DFT results

With DFT-r2SCAN, we obtain for an In atom (bonded to 7 O; 3.99 Å from the defect) at interstitial H (charge -1; as H on metal; nearest metals In at 1.8 Å, In at 1.8 Å, Ga at 3.0 Å, Ga at 3.1 Å and In at 3.3 Å) in a-InGaO (In:Ga = 2:1) (remark: not checked against measurements; a learned potential made the glass; usually not the lowest form at this charge; without the cell's charged background, about 0.2 eV higher per unit of positive charge; with the core hole its sign may differ) an In 1s XPS binding energy shift (initial-state approximation) referenced to the mean of all In sites in the defect-free film of 0.04 eV and an In 1s binding energy shift in the initial-state approximation, relative to the same atom without the defect of 0.07 eV.

Calculations on an In atom (bonded to 4 O; 3.80 Å from the defect) at an O vacancy (charge 0; the missing O was bonded to 3 In; nearest metals In at 1.6 Å, In at 2.0 Å, In at 2.1 Å, Zn at 3.6 Å and Zn at 3.6 Å) in amorphous In-Zn oxide (In:Zn = 2:1) with DFT-r2SCAN (remark: not checked against measurements; a learned potential made the glass; with the core hole its sign may differ) yield an In 1s XPS binding energy shift (initial-state approximation) referenced to the mean of all In sites in the defect-free film of 0.21 eV and an In 1s binding energy shift in the initial-state approximation, relative to the same atom without the defect of 0.04 eV.

With DFT-r2SCAN, we obtain for an In atom (neighbours O at 2.16, 2.16, 2.24, 2.25 and 2.34 Å; H at 1.87 Å; nearest metal Zn at 3.15 Å; 1.87 Å from the defect) at an O vacancy holding two H (charge 0; as two H on metals; the missing O was bonded to 3 In; nearest metals In at 1.8 Å, In at 2.2 Å, In at 2.3 Å, In at 3.1 Å and In at 3.3 Å) in a-InZnO (In:Zn = 5:1) (remark: not checked against measurements; a learned potential made the glass; includes a lasting rearrangement of the glass; with the core hole its sign may differ) an In 1s XPS binding energy shift (initial-state approximation) referenced to the mean of all In sites in the defect-free film of 0.39 eV and an In 1s binding energy shift in the initial-state approximation, relative to the same atom without the defect of 0.14 eV.

With DFT-r2SCAN, we obtain for an In atom (bonded to 5 O; to 6 O without the defect; 2.87 Å from the defect) at interstitial H (charge +1; as a hydroxyl; nearest metals Ga at 2.3 Å, In at 2.5 Å, Ga at 2.8 Å, In at 2.9 Å and Zn at 3.0 Å) in In-Ga-Zn oxide (amorphous, 5:1:3 metal atomic ratio) (remark: not checked against measurements; a learned potential made the glass; includes a lasting rearrangement of the glass; without the cell's charged background, about 0.2 eV higher per unit of positive charge; with the core hole its sign may differ) an In 1s XPS binding energy shift (initial-state approximation) referenced to the mean of all In sites in the defect-free film of -0.18 eV and an In 1s binding energy shift in the initial-state approximation, relative to the same atom without the defect of -0.33 eV.

Calculations on an In atom (bonded to 5 O and 1 H; to 5 O without the defect; 1.99 Å from the defect) at interstitial H (charge -1; as H on metal; nearest metals Ga at 1.9 Å, Ga at 2.0 Å, In at 2.0 Å, Zn at 2.6 Å and In at 3.3 Å) in In-Ga-Zn oxide (amorphous, 2:3:1 metal atomic ratio) with DFT-r2SCAN (remark: not checked against measurements; a learned potential made the glass; usually not the lowest form at this charge; without the cell's charged background, about 0.2 eV higher per unit of positive charge; with the core hole its sign may differ) yield an In 1s XPS binding energy shift (initial-state approximation) referenced to the mean of all In sites in the defect-free film of 0.34 eV and an In 1s binding energy shift in the initial-state approximation, relative to the same atom without the defect of 0.03 eV.

Calculations on an In atom (bonded to 6 O; 3.59 Å from the defect) at an O vacancy holding one H (charge +1; as H on metal; the missing O was bonded to 2 In and 2 Zn; nearest metals Zn at 1.8 Å, In at 2.0 Å, In at 2.5 Å, Zn at 2.7 Å and In at 3.5 Å) in In-Ga-Zn oxide (amorphous, 2:1:3 metal atomic ratio) with DFT-r2SCAN (remark: not checked against measurements; a learned potential made the glass; without the cell's charged background, about 0.2 eV higher per unit of positive charge; with the core hole its sign may differ) yield an In 1s XPS binding energy shift (initial-state approximation) referenced to the mean of all In sites in the defect-free film of -0.20 eV and an In 1s binding energy shift in the initial-state approximation, relative to the same atom without the defect of 0.13 eV.

Calculations on an In atom (bonded to 5 O; 3.30 Å from the defect) at an O vacancy holding two H (charge 0; as two H on metals; the missing O was bonded to 4 In; nearest metals In at 2.1 Å, In at 2.2 Å, In at 2.4 Å, In at 2.9 Å and In at 3.9 Å) in glassy In2O3 with DFT-r2SCAN (remark: not checked against measurements; a learned potential made the glass; with the core hole its sign may differ) yield an In 1s XPS binding energy shift (initial-state approximation) referenced to the mean of all In sites in the defect-free film of -0.02 eV and an In 1s binding energy shift in the initial-state approximation, relative to the same atom without the defect of 0.09 eV.

Calculations on an In atom (neighbours O at 2.10, 2.13, 2.14 and 2.34 Å; H at 1.77 Å; nearest metal Zn at 2.93 Å; 1.77 Å from the defect) at an O vacancy holding one H (charge -1; as H on metal; the missing O was bonded to 2 In, 1 Ga and 1 Zn; nearest metals Ga at 1.6 Å, In at 2.1 Å, In at 2.2 Å, Zn at 2.9 Å and Zn at 3.0 Å) in In-Ga-Zn oxide (amorphous, 3:2:1 metal atomic ratio) with DFT-r2SCAN (remark: not checked against measurements; a learned potential made the glass; it may ionize in a larger cell; metals trap two of the electrons, and in HSE06 such forms are almost never as stable as charge +1; without the cell's charged background, about 0.2 eV higher per unit of positive charge; with the core hole its sign may differ) yield an In 1s XPS binding energy shift (initial-state approximation) referenced to the mean of all In sites in the defect-free film of -0.18 eV and an In 1s binding energy shift in the initial-state approximation, relative to the same atom without the defect of -0.12 eV.

Calculations on an In atom (neighbours O at 2.07, 2.15, 2.18 and 2.19 Å; H at 1.82 Å; nearest metal Zn at 2.88 Å; 1.82 Å from the defect) at an O vacancy holding one H (charge -1; as H on metal; the missing O was bonded to 3 In; nearest metals In at 1.4 Å, In at 2.2 Å, In at 2.6 Å, In at 3.6 Å and Ga at 3.8 Å) in In-Ga-Zn oxide (amorphous, 4:1:1 metal atomic ratio) with DFT-r2SCAN (remark: not checked against measurements; a learned potential made the glass; metals trap two of the electrons, and in HSE06 such forms are almost never as stable as charge +1; includes a lasting rearrangement of the glass; without the cell's charged background, about 0.2 eV higher per unit of positive charge; with the core hole its sign may differ) yield an In 1s XPS binding energy shift (initial-state approximation) referenced to the mean of all In sites in the defect-free film of 0.07 eV and an In 1s binding energy shift in the initial-state approximation, relative to the same atom without the defect of 0.64 eV.

Calculations on an In atom (bonded to 5 O; to 4 O without the defect; 2.48 Å from the defect) at interstitial H (charge -1; as a hydroxyl; nearest metals In at 2.4 Å, In at 2.5 Å, In at 2.7 Å, In at 2.9 Å and Ga at 3.2 Å) in In-Ga-Zn oxide (amorphous, 10:1:1 metal atomic ratio) with DFT-r2SCAN (remark: not checked against measurements; a learned potential made the glass; it may ionize in a larger cell; metals trap two of the electrons, and in HSE06 such forms are almost never as stable as charge +1; includes a lasting rearrangement of the glass; without the cell's charged background, about 0.2 eV higher per unit of positive charge; with the core hole its sign may differ) yield an In 1s XPS binding energy shift (initial-state approximation) referenced to the mean of all In sites in the defect-free film of 0.25 eV and an In 1s binding energy shift in the initial-state approximation, relative to the same atom without the defect of -0.51 eV.

Calculations on an In atom (bonded to 6 O; 3.77 Å from the defect) at an O vacancy (charge 0; the missing O was bonded to 4 In; nearest metals In at 1.8 Å, In at 2.1 Å, In at 2.4 Å, In at 2.6 Å and In at 3.8 Å) in In-Ga-Zn oxide (amorphous, 3:1:1 metal atomic ratio) with DFT-r2SCAN (remark: not checked against measurements; a learned potential made the glass; with the core hole its sign may differ) yield an In 1s XPS binding energy shift (initial-state approximation) referenced to the mean of all In sites in the defect-free film of 0.25 eV and an In 1s binding energy shift in the initial-state approximation, relative to the same atom without the defect of 0.20 eV.